{"formula": "AgZn2AlS4 (silver zinc aluminum sulfide)", "sg": "I-42m", "xc": "HSE", "calculated least direct gap [eV]": 3.10}